DFT results

## monoclinic Mg2CdZnSe4 in Pm, no. 6, +1% uniaxial deformation along [100]
PET-MAD-S 1.6 (machine-learned potential) results
strain energy per atom: 0.546 meV/atom
axial stress under uniaxial loading (tensile positive): 0.675 GPa